{"formula": "Sn for Si in plane 2 (site 3, with 2 Ti and 3 Si as neighbours) at a contact of amorphous Ti0.50Si0.50 on Si, sample 23", "xc": "PET-MAD (a learned potential, unrelaxed)", "dopant segregation energy referenced to the bulk [eV]": -0.0873}
{"formula": "substitutional selenium impurity at the Si0.5Ge0.5/amorphous Ti0.62(Si,Ge)0.38 junction (sample 3, atomic plane 3, germanium site 3, adjacent to 1 titanium, 1 germanium and 2 silicon atoms)", "xc": "PET-MAD (a learned potential, unrelaxed)", "dopant segregation energy referenced to the bulk [eV]": -1.51}
{"formula": "a-Ti0.50(Si,Ge)0.50/Si0.5Ge0.5 (wide contact sample 3, dopant: Ga on Ge, plane 5, site 8, NN: 1 Ge, 3 Si)", "xc": "a tunnelling model on HSE06 with spin–orbit coupling", "log10(ρc [Ω·cm²])": -9.17}
{"formula": "B in a void on the film side of the a-Ti0.50Si0.50/Si interface (sample 1, site 2, coordinated by 1 Ti and 3 Si)", "xc": "r2SCAN (VASP, relaxed)", "dopant segregation energy referenced to the bulk [eV]": -0.598, "change in electron Schottky barrier height [eV]": 0.0314, "ΔV (doped − undoped) [Å3]": 2.72}